1. Sn3C2Ge (space group #119): PET-MAD-S 1.6 (machine-learned potential) c44 2.29 GPa
2. ZrS3 (space group #11): r2SCAN+D3(BJ) average S-site bond length (first coordination sphere) 2.461 angstrom
3. HfZr3O8 (space group #123), external pressure of 1.5 GPa: r2SCAN+SOC cell volume per atom 10.9 Å³/atom
4. Ge2PBr, 2D slab, biaxial in-plane strain ε = -1.2%: DFT-PBE ⟨dNN⟩ 2.503 angstrom, height difference Δz between the highest and lowest atoms 8.708 angstrom, smallest first-neighbour distance of germanium 2.421 angstrom, largest Ge–ligand distance in the first coordination shell 2.950 angstrom